Computed values

free-standing (001) slab of polar orthorhombic (Pca21) ZrO2 with 6 cation layers, polar axis c, with 1 × (O added as a peroxide) on each face per 27 Å² cell, faces named by its polarization as cut
functional: PBEsol on r2SCAN+rVV10 geometries
remark: not checked against measurements; the film left that phase as it relaxed, and what it became depends on the search; rough, as the bare film leaves this phase
E_ads per O bound as peroxide (vs. bare film + O2, negative if favorable): -0.037 eV

slab model of the orthorhombic Pbcn Hf0.5Zr0.5O2 (111) surface (free-standing, 5 cation layers), indexed on a 4.9 × 5.7 × 5.2 Å cell, Hf and Zr in alternate planes, with 2 × (O replaced by NH) on each face per 48 Å² cell
functional: PBEsol on r2SCAN+rVV10 geometries
remark: not checked against measurements; the bare film is only metastable; it may have no barrier to the lower form; only metastable
reaction energy relative to the bare film per O replaced by NH, with NH3 consumed and H2O released (negative if favorable): 1.126 eV

free-standing (112) slab of tetragonal (P42/nmc) HfO2 with 8 cation layers, indexed on a 3.6 × 3.6 × 5.2 Å cell, with 2 H2O taken up on each face per 36 Å² cell
functional: r2SCAN+rVV10
remark: this method missed its lab check; the bare film is only metastable; it may have no barrier to the lower form; only metastable
reaction energy per H2O taken up by the bare film (negative if exothermic): -2.136 eV